DFT results

crystal & symmetry & case & theory & remark & top zone-centre optical mode [cm-1] \\
\hline
Co2MnNiB2 & Fmm2 & +2.25% shear deformation between [001] and [100] & GGA-PBEsol & without LO-TO splitting & 563 \\
monoclinic W$_2$GeSi$_3$ & C2, no. 5 & - & MACE-MPA-0 (machine-learned potential) & without LO-TO splitting & 354 \\
tetragonal Au$_2$AgZn intermetallic & P4/mmm, no. 123 & at 6 GPa & SOGGA & without LO-TO splitting & 203 \\
orthorhombic TaPd$_2$ intermetallic & Cmcm, no. 63 & -0.8% biaxial strain in the (001) plane & r²SCAN & without LO-TO splitting & 227 \\
rhombohedral calcium aluminum tin oxide (CaAl$_2$SnO$_6$) & R3, no. 146 & - & r²SCAN & without LO-TO splitting & 744 \\
tetragonal rubidium mercury selenide (Rb$_2$HgSe$_2$) & I4/mmm, no. 139 & - & PET-OMat-S (machine-learned potential) & without LO-TO splitting & 248 \\
orthorhombic Sn$_5$Se$_3$Te$_2$ & Immm, no. 71 & - & PET-OMat-S (machine-learned potential) & without LO-TO splitting & 140 \\
rhombohedral CaMgAsCl & R-3m, no. 166 & at 6 GPa & MACE-MPA-0+D3(BJ) (machine-learned potential) & without LO-TO splitting & 318 \\
rhombohedral tin molybdenum selenide (SnMo$_3$Se$_8$) & R-3, no. 148 & - & GGA-PBEsol & without LO-TO splitting & 241 \\
tetragonal SrAgSCl & P4/nmm, no. 129 & +1.2% uniaxial strain along [001] & r2SCAN+D3(BJ)-ATM & without LO-TO splitting & 280 \\
orthorhombic lithium silver telluride (LiAgTe) & Cmme, no. 67 & - & PET-OMat-S+D3(BJ) (machine-learned potential) & doubtful: it relaxed to a cell whose proportions differ from the given one's by over 8%; without LO-TO splitting & 359 \\
trigonal Pd$_2$In$_3$ intermetallic & P-3m1, no. 164 & -2.4% uniaxial strain along [0001] & HSE & doubtful: the k-mesh, or the interpolation on it, may be too coarse; without LO-TO splitting & 212 \\
ReTe2 & P63/mmc & - & optB88-vdW & without LO-TO splitting & 214 \\
PbWF6 & Fm-3m & on the lattice of CaWF6 & DFT-LDA & without LO-TO splitting & 793 \\
monoclinic rubidium yttrium scandium selenide (Rb$_2$YScSe$_4$) & P2/m, no. 10 & +2.4% uniaxial strain along [001], other dimensions held & r²SCAN & without LO-TO splitting & 244 \\
tetragonal Sc$_2$PSe & P4/mmm, no. 123 & - & MACE-MPA-0 (machine-learned potential) & without LO-TO splitting & 277 \\
C40 tantalum digermanide & - & at 5 GPa & HSE12s & without LO-TO splitting & 269 \\
trigonal beryllium zinc selenide (BeZn$_3$Se$_4$) & P3m1, no. 156 & - & r²SCAN & without LO-TO splitting & 514 \\
tetragonal Au$_2$CuSbSe$_4$ & I-42m, no. 121 & - & MACE-MPA-0 (machine-learned potential) & without LO-TO splitting & 158 \\
orthorhombic InAlPAs & Pmm2, no. 25 & - & GGA-PBEsol & without LO-TO splitting & 404 \\
orthorhombic WCoPt intermetallic & Imm2, no. 44 & +2% uniaxial strain along [010], other dimensions held & r²SCAN & without LO-TO splitting & 224 \\
Cs2PbCl2At2 & I4/mmm & at 6 GPa & r²SCAN & without LO-TO splitting & 231 \\
rhombohedral sodium zirconium bismuth telluride (NaZr$_2$BiTe$_2$) & R-3m, no. 166 & at 3 GPa & r²SCAN & without LO-TO splitting & 205 \\
Y2CuAgSn & Amm2 & at 2 GPa & PET-OMAD-S (machine-learned potential) & without LO-TO splitting & 202 \\
MnCoGa & I4mm & - & HSE & doubtful; without LO-TO splitting & 255 \\
tetragonal copper silver indium sulfide (CuAgIn$_2$S$_4$) & I-4, no. 82 & - & r²SCAN & without LO-TO splitting & 319 \\
Fr2AsOCl4F & I4mm & - & GGA-PBEsol & without LO-TO splitting & 831 \\
cubic ErPtBi intermetallic & F-43m, no. 216 & - & GGA-PBEsol & without LO-TO splitting & 124 \\
Pb2Ge3 & R-3m & - & PET-MAD-S 1.6 (machine-learned potential) & doubtful: it relaxed to a cell whose proportions differ from the given one's by over 8%; without LO-TO splitting & 267 \\
tetragonal tin cadmium mercury selenide (SnCd$_2$Hg$_2$Se$_5$) & I-4m2, no. 119 & - & PET-OMat-S (machine-learned potential) & without LO-TO splitting & 165 \\
Ga4AlP2As3 & R3m & -3% biaxial strain in the (0001) plane & r²SCAN & without LO-TO splitting & 449 \\
rhombohedral scandium indium nitride (ScInN$_2$) & R3m, no. 160 & - & DFT-LDA & without LO-TO splitting & 601 \\